Simulation summary

LDA (VWN) predicts that Co₂Pd [#164] has a density of states within about 0.2 eV of the Fermi level of 0.920 states/eV per atom, a mean Fermi velocity of 3.599 10⁵ m/s, a spin polarisation near the Fermi level of -61.08 % and a largest spin moment on one atom of 1.800 μB. rev-vdW-DF2 predicts that a (010)-oriented Ta₂ZrC₃ surface [#59] (6.8-Å-thick slab) has a density of states within about 0.2 eV of the Fermi level of 0.258 states/eV per atom. r2SCAN meta-GGA predicts that the (11-20) surface of TiP-type HfAs [P63/mmc] (5.6 Å film) has a density of states within about 0.2 eV of the Fermi level of 0.394 states/eV per atom. r2SCAN meta-GGA gives a (110)-oriented NiCoSi₂ surface [#26] (8.2-Å-thick slab) a density of states within about 0.2 eV of the Fermi level of 0.382 states/eV per atom.